Formula, Case, Functional, Remark, Result
the reaction HCOOH* → HCOO* + H* on Mo(110) precovered with 8.9 Cl per nm², 1.12 nm² cell, optB88-vdW//rev-vdW-DF2, "the same calculation in rev-vdW-DF2 missed its lab check on clean surfaces' barriers; the layer rearranges into a higher form than its reference, and a lower one may exist", activation barrier from the adsorbed reactant 0.58 eV; reverse activation barrier from the separately adsorbed products 0.75 eV
breakup of surface-bound RhCl(PF3)2 into adsorbed RhCl(PF3) and PF3 fragments on the (111) face of rhodium already carrying 5.1 C2H5 per square nanometer, slab area 1.57 × 10⁻¹⁴ cm² per cell, r2SCAN+rVV10//rev-vdW-DF2, the same calculation in rev-vdW-DF2 missed its lab check on clean surfaces' barriers; the slab's lower magnetic state isn't used, "activation barrier from the adsorbed reactant 0.14 eV; energy of the transition state relative to the gas-phase reactant -2.10 eV; energy of the transition state less that on the clean surface, both relative to the gas 1.58 eV"
"dissociation of H from adsorbed SiHOC(CH3)(CHC(CH3)(O)), leaving SiOC(CH3)(CHC(CH3)(O))* with H* also adsorbed, at Ru(10-15)", -, optB88-vdW//rev-vdW-DF2, the same calculation in rev-vdW-DF2 missed its lab check; a bond is so stretched that an adsorbate may be little more than its pieces, activation barrier from the adsorbed reactant 0.18 eV
"H atom transfer from adsorbed CH3CH2C to the Si-terminated Mo3Si(110) surface, leaving CH3CHC*", -, rev-vdW-DF2, this method missed its lab check, activation barrier from the adsorbed reactant 0.48 eV
surface dissociation step Ti(NH3)Cl4* + * → Ti(NH3)Cl3* + Cl* on N/Ti-terminated TiN(100), -, rev-vdW-DF2, this method missed its lab check, activation barrier from the adsorbed reactant 0.98 eV
dissociation of CH2NH2* into CHNH2* and H* on N-terminated ε-TaN(10-11), -, optB88-vdW//rev-vdW-DF2, the same calculation in rev-vdW-DF2 missed its lab check, activation barrier from the adsorbed reactant 0.81 eV
the reaction AlBrCl3* → AlCl3* + Br* on Al/Sc-terminated Al3Sc(111), -, rev-vdW-DF2, this method missed its lab check, activation barrier from the adsorbed reactant 0.19 eV
the reaction CH2CCHC(CH2)O* → CH2CCHCCH2* + O* on Si-terminated PtSi(011) (axes b < a < c), -, r2SCAN+rVV10//rev-vdW-DF2, the same calculation in rev-vdW-DF2 missed its lab check, activation barrier from the adsorbed reactant 1.76 eV
"HF_ads → F_ads + H_ads on NiSi2(111), Si-terminated", -, rev-vdW-DF2, this method missed its lab check, activation barrier from the adsorbed reactant 0.47 eV; energy of the transition state relative to the gas-phase reactant 0.28 eV
decomposition of adsorbed BC to B and C adatoms on the Al-terminated (110) face of Al3Ti, -, rev-vdW-DF2, this method missed its lab check; the saddle has no imaginary mode on a rigid slab; the surface itself rearranges, activation barrier from the adsorbed reactant 1.96 eV
the reaction SiBr2CH3* → SiBrCH3* + Br* on Si-terminated C54-TiSi2(111), -, RPBE//rev-vdW-DF2, -, activation barrier from the adsorbed reactant 0.02 eV
surface decomposition of SiH3N(CH3)2* to SiH2N(CH3)2* + H* on the Si termination of tetragonal-phase MoSi2(112), -, rev-vdW-DF2, this method missed its lab check; the saddle has no imaginary mode on a rigid slab, activation barrier from the adsorbed reactant 0.41 eV; energy of the transition state relative to the gas-phase reactant -0.87 eV
Ti(C2H5)I3* → TiI3* + C2H5* on Al-terminated γ-TiAl(110), -, rev-vdW-DF2, this method missed its lab check, activation barrier from the adsorbed reactant 0.46 eV
SiF3N(CH3)2* dissociation to N(CH3)2* + SiF3* on Si-terminated WSi2(112) (tetragonal phase), -, rev-vdW-DF2, this method missed its lab check, activation barrier from the adsorbed reactant 0.62 eV; energy of the transition state relative to the gas-phase reactant -0.22 eV
the reaction CH2CHCH(CH2)O* → CH2CHCHCH2* + O* on Ir(111), -, RPBE//rev-vdW-DF2, -, activation barrier from the adsorbed reactant 1.11 eV
the reaction SiHF3* → SiF3* + H* on Ni/Si-terminated NiSi(010) (axes b < a < c), -, rev-vdW-DF2, this method missed its lab check, activation barrier from the adsorbed reactant 0.01 eV; energy of the transition state relative to the gas-phase reactant -0.40 eV